DFT results

[DFT-PBEsol] beryllium zinc cadmium telluride Be2Zn3CdTe6 (P1): heat of formation = -0.37 eV per atom
[r2SCAN+SOC] lithium niobium telluride Li3NbTe4 (P-43m): atomic volume = 36.5 Å³ per atom